DFT results

formula & space group & system & measured & functional & remark & result \\
\hline
C54-TiSi$_2$ & - & (001) face, thickness t = 6.4 Å & TiSi2 (Fddd): work function 3.95 eV & DFT-PBE & - & work function 3.8 eV \\
CoAl & - & (110) film, thickness ≈ 8 Å, Ru substituted for the outermost Al & - & DFT-PBE & - & density of states within about 0.2 eV of the Fermi level 1.109 states/eV per atom; spin polarisation near the Fermi level -12.03 %; largest spin moment on one atom 1.361 μB \\
Ta$_2$NbVN$_4$ & Amm2, orthorhombic & - & - & DFT-PBE & - & volume 10 Å³/atom \\
AlGa$_3$P$_2$As$_2$ & Pm, monoclinic & - & - & DFT (LDA) & - & energy of mixing from Al2PAs and Ga2PAs in the Pmc21 structure 2.464 meV/atom \\
Pb$_2$CGe & R3m, rhombohedral & (11-20) face, thickness t = 8.1 Å & - & DFT-PBE & doubtful: it includes the strain energy of another functional's geometry & surface energy -0.2 J/m2 \\
InAlO$_3$ & R3c, rhombohedral & - & - & DFT-PBEsol & doubtful & hole mass (harmonic mean over directions) 2.705 m_e \\
Ta$_2$AsP & - & (010) film, ~8 Å slab cut parallel to {100} of the tetragonal parent structure, with Sb occupying the outermost As sites & - & DFT (LDA) & - & density of states within about 0.2 eV of the Fermi level 0.599 states/eV per atom \\
WHfSTe3 & - & Ta substituting for Hf in a sheet, 25% Ta & - & DFT-PBEsol & doubtful & work function 5.0 eV \\
ZrCuSiAs & P4/nmm & (100) surface, 7.3 Å film & - & optB86b-vdW & - & work function 4.7 eV \\
hexagonal TaSi$_2$ & - & (0001) face, thickness t = 6.6 Å & - & DFT-PBE & - & mean distance to the nearest neighbour 2.609 Å; distance between the film's outermost nuclei 4.555 Å; shortest distance between two atoms 2.556 Å \\
Hf2Ni2Sn & P4/mbm & - & - & MACE-MPA-0 (machine-learned potential) & - & volume 17 Å³/atom \\
SrSnP & - & (001) film, ~9 Å thick, indexed on the ordered crystal's axes, outermost Sn replaced by In & - & HSEsol & - & theoretical smallest direct gap 1.137 eV \\
TiSiC$_2$ & P3m1, trigonal & N atom occupying a C lattice site (next to 1 Si and 3 Ti), 1 in every 16, with -1.5% equibiaxial strain parallel to (0001) in the ordered crystal's frame & - & revTPSS & doubtful: the moment doesn't fit the electron count, so bands are partly filled on this k-mesh & net spin moment of the cell 0.681 μB; largest spin moment on one atom 0.086 μB \\
CsGaS$_2$-mC16 & - & (100) face, thickness t = 10.7 Å & - & DFT-PBE & - & surface energy 0.2 J/m2 \\
HfO2 & P42/nmc & Nb substituting for Hf, under -2% of biaxial strain in the (001) plane, 1 in 8 & - & AM05 & - & net spin moment of the cell 1 μB; largest spin moment on one atom 0.748 μB \\
TaS$_2$ & R-3m, rhombohedral & sheet, layer number N = 1 & - & DFT (LDA) & - & density of states within about 0.2 eV of the Fermi level 0.549 states/eV per atom \\
Zn$_2$Ge$_2$As$_3$P & C2, monoclinic & - & - & DFT-PBE & - & mean distance from P to its 4 nearest neighbours 2.382 Å; mean distance from As to its 4 nearest neighbours 2.475 Å \\
RuIr & P4/mmm, tetragonal & (110) face, thickness t = 5.7 Å & - & DFT-PBEsol & - & density of states within about 0.2 eV of the Fermi level 1.431 states/eV per atom \\
V$_2$MnCoSb$_2$ & R3m, rhombohedral & (11-20) face, thickness t = 8.3 Å & - & PET-OMat-S (machine-learned potential) & - & surface energy 1.4 J/m2 \\
BiVC$_2$ & P3m1, trigonal & sheet, layer number N = 1 & - & PBE+D3(BJ) & - & density of states within about 0.2 eV of the Fermi level 0.531 states/eV per atom \\
NiClI & R3m & sheet, 2 layers & - & r²SCAN+rVV10 & - & largest spin moment on one atom 1.458 μB \\
Pt2SeTe3 & Cm & (010) surface, 8.0 Å film & - & MACE-MPA-0 (machine-learned potential) & - & surface energy 0.7 J/m2 \\
ZrSnHf$_2$Si$_2$O$_{12}$ & C2, monoclinic & - & - & DFT-r2SCAN & doubtful & hole mass (harmonic mean over directions) 3.284 m_e \\
TiO2 & P3221 & - & TiO2 (rutile, P42/mnm): density 4.25 g/cm³ (from X-ray cell) & DFT-PBEsol & - & lattice constant a 5.714 Å; lattice constant c 6.279 Å; density 2.241 g/cm³; mean distance to the nearest neighbour 1.810 Å; mean distance from Ti to its 4 nearest neighbours 1.810 Å \\